Simulation summary

r2SCAN, with independent particles run on GaPrC (No. 63) finished: extinction coefficient k of the film at 193 nm = 2.03, refractive index n of the film at 193 nm = 1.68, thickness for OD 3 at 193 nm = 53 nm
r2SCAN run on ZrHf3N4 (No. 194) finished: shear modulus G = 173 GPa, Young's modulus of elasticity = 429 GPa